LaRu4B4 (space group P4_2/n) (structure optimized with r2SCAN) was studied in r2SCAN + Boltzmann transport with a constant mean free path (remark: not checked against measurements), where its orbital contribution to the transverse MR ratio (3-axis avg., B·λ = 100 T·nm) equals 2.3 %, its orbital contribution to the transverse MR ratio (3-axis avg., B·λ = 1000 T·nm) equals 50 %, its orbital LMR at B × MFP = 100 T nm (mean of three axes) equals 1.0 % and its orbital LMR at B × MFP = 1000 T nm (mean of three axes) equals 17 %.

SrHg (space group Pm-3m) (r2SCAN structure) was studied in PBEsol + Boltzmann transport with a constant mean free path (remark: not checked against measurements), where its orbital contribution to the transverse MR ratio (3-axis avg., B·λ = 100 T·nm) equals 1.3 %, its orbital contribution to the transverse MR ratio (3-axis avg., B·λ = 1000 T·nm) equals 34 %, its orbital LMR at B × MFP = 100 T nm (mean of three axes) equals 0.53 % and its orbital LMR at B × MFP = 1000 T nm (mean of three axes) equals 11 %.

Within HSE06 + Boltzmann transport with a constant mean free path, Ca5Pd2 (space group C2/c) (r²SCAN geometry, b < c < a setting) (remark: not checked against measurements) is found to have an orbital contribution to the transverse MR ratio (3-axis avg., B·λ = 100 T·nm) of 5.4 %, an orbital contribution to the transverse MR ratio (3-axis avg., B·λ = 1000 T·nm) of 100 %, an orbital LMR at B × MFP = 100 T nm (mean of three axes) of 3.2 % and an orbital LMR at B × MFP = 1000 T nm (mean of three axes) of 53 %.

Within r2SCAN + spin-orbit coupling + Boltzmann transport with a constant mean free path, YCoIn5 (space group P4/mmm) (structure optimized with r2SCAN) (remark: not checked against measurements) is found to have an orbital contribution to the transverse MR ratio (3-axis avg., B·λ = 100 T·nm) of 1.5 %, an orbital contribution to the transverse MR ratio (3-axis avg., B·λ = 1000 T·nm) of 40 %, an orbital LMR at B × MFP = 100 T nm (mean of three axes) of 0.39 % and an orbital LMR at B × MFP = 1000 T nm (mean of three axes) of 9.0 %.

ordered Mg0.625Hg0.375 (space group P6_3/mcm) (structure optimized with r2SCAN) was studied in HSE06 + Boltzmann transport with a constant mean free path (remark: not checked against measurements), where its orbital contribution to the transverse MR ratio (3-axis avg., B·λ = 100 T·nm) equals 6.5 %, its orbital contribution to the transverse MR ratio (3-axis avg., B·λ = 1000 T·nm) equals 100 %, its orbital LMR at B × MFP = 100 T nm (mean of three axes) equals 3.3 % and its orbital LMR at B × MFP = 1000 T nm (mean of three axes) equals 34 %.

Within PBEsol + Boltzmann transport with a constant mean free path, antiperovskite La3PbC (structure optimized with r2SCAN) (remark: not checked against measurements) is found to have an orbital contribution to the transverse MR ratio (3-axis avg., B·λ = 100 T·nm) of 0.92 %, an orbital contribution to the transverse MR ratio (3-axis avg., B·λ = 1000 T·nm) of 18 %, an orbital LMR at B × MFP = 100 T nm (mean of three axes) of 0.19 % and an orbital LMR at B × MFP = 1000 T nm (mean of three axes) of 2.3 %.

Nb5Te4 (space group I4/m) (structure optimized with r2SCAN) was studied in HSE06 + Boltzmann transport with a constant mean free path (remark: not checked against measurements), where its orbital contribution to the transverse MR ratio (3-axis avg., B·λ = 100 T·nm) equals 1.5 %, its orbital contribution to the transverse MR ratio (3-axis avg., B·λ = 1000 T·nm) equals 53 %, its orbital LMR at B × MFP = 100 T nm (mean of three axes) equals 0.90 % and its orbital LMR at B × MFP = 1000 T nm (mean of three axes) equals 21 %.

Within LAK + Boltzmann transport with a constant mean free path, YRh3Si2 (space group P6/mmm) (structure optimized with r2SCAN) (remark: not checked against measurements) is found to have an orbital contribution to the transverse MR ratio (3-axis avg., B·λ = 100 T·nm) of 1.8 %, an orbital contribution to the transverse MR ratio (3-axis avg., B·λ = 1000 T·nm) of 31 %, an orbital LMR at B × MFP = 100 T nm (mean of three axes) of 0.68 % and an orbital LMR at B × MFP = 1000 T nm (mean of three axes) of 12 %.

Zr3Cu4Si2 (space group P-62m) (r2SCAN structure) was studied in PBEsol + Boltzmann transport with a constant mean free path (remark: not checked against measurements), where its orbital contribution to the transverse MR ratio (3-axis avg., B·λ = 100 T·nm) equals 2.4 %, its orbital contribution to the transverse MR ratio (3-axis avg., B·λ = 1000 T·nm) equals 73 %, its orbital LMR at B × MFP = 100 T nm (mean of three axes) equals 0.82 % and its orbital LMR at B × MFP = 1000 T nm (mean of three axes) equals 12 %.

Within PBEsol + Boltzmann transport with a constant mean free path, TlCu2Te2 (space group I4/mmm) (structure optimized with r2SCAN) (remark: not checked against measurements) is found to have an orbital contribution to the transverse MR ratio (3-axis avg., B·λ = 100 T·nm) of 1.2 %, an orbital contribution to the transverse MR ratio (3-axis avg., B·λ = 1000 T·nm) of 46 %, an orbital LMR at B × MFP = 100 T nm (mean of three axes) of 0.81 % and an orbital LMR at B × MFP = 1000 T nm (mean of three axes) of 25 %.

YZnAl (space group P6_3/mmc) (structure optimized with r2SCAN) was studied in HSE06 + Boltzmann transport with a constant mean free path (remark: not checked against measurements), where its orbital contribution to the transverse MR ratio (3-axis avg., B·λ = 100 T·nm) equals 2.5 %, its orbital contribution to the transverse MR ratio (3-axis avg., B·λ = 1000 T·nm) equals 62 %, its orbital LMR at B × MFP = 100 T nm (mean of three axes) equals 1.0 % and its orbital LMR at B × MFP = 1000 T nm (mean of three axes) equals 21 %.

Within PBEsol + Boltzmann transport with a constant mean free path, Lu2Pd2In (space group P4/mbm) (structure optimized with r2SCAN) (remark: not checked against measurements) is found to have an orbital contribution to the transverse MR ratio (3-axis avg., B·λ = 100 T·nm) of 3.6 %, an orbital contribution to the transverse MR ratio (3-axis avg., B·λ = 1000 T·nm) of 72 %, an orbital LMR at B × MFP = 100 T nm (mean of three axes) of 0.91 % and an orbital LMR at B × MFP = 1000 T nm (mean of three axes) of 9.7 %.

LaPdGa6 (space group P4/mmm) (structure optimized with r2SCAN) was studied in PBEsol + Boltzmann transport with a constant mean free path (remark: not checked against measurements), where its orbital contribution to the transverse MR ratio (3-axis avg., B·λ = 100 T·nm) equals 4.7 %, its orbital contribution to the transverse MR ratio (3-axis avg., B·λ = 1000 T·nm) equals 91 %, its orbital LMR at B × MFP = 100 T nm (mean of three axes) equals 2.3 % and its orbital LMR at B × MFP = 1000 T nm (mean of three axes) equals 27 %.

Within r2SCAN + spin-orbit coupling + Boltzmann transport with a constant mean free path, Y4C5 (space group Pbam) (r2SCAN-optimized geometry with lattice parameters c < a < b) (remark: not checked against measurements) is found to have an orbital contribution to the transverse MR ratio (3-axis avg., B·λ = 100 T·nm) of 2.1 %, an orbital contribution to the transverse MR ratio (3-axis avg., B·λ = 1000 T·nm) of 40 %, an orbital LMR at B × MFP = 100 T nm (mean of three axes) of 0.55 % and an orbital LMR at B × MFP = 1000 T nm (mean of three axes) of 11 %.

Au3Cd (space group Pm-3m) (structure optimized with r2SCAN) was studied in PBEsol + Boltzmann transport with a constant mean free path (remark: not checked against measurements), where its orbital contribution to the transverse MR ratio (3-axis avg., B·λ = 100 T·nm) equals 2.3 %, its orbital contribution to the transverse MR ratio (3-axis avg., B·λ = 1000 T·nm) equals 41 %, its orbital LMR at B × MFP = 100 T nm (mean of three axes) equals 1.2 % and its orbital LMR at B × MFP = 1000 T nm (mean of three axes) equals 17 %.

Within r2SCAN + spin-orbit coupling + Boltzmann transport with a constant mean free path, TiGeSb (space group P4/nmm) (structure optimized with r2SCAN) (remark: not checked against measurements) is found to have an orbital contribution to the transverse MR ratio (3-axis avg., B·λ = 100 T·nm) of 1.3 %, an orbital contribution to the transverse MR ratio (3-axis avg., B·λ = 1000 T·nm) of 41 %, an orbital LMR at B × MFP = 100 T nm (mean of three axes) of 0.46 % and an orbital LMR at B × MFP = 1000 T nm (mean of three axes) of 14 %.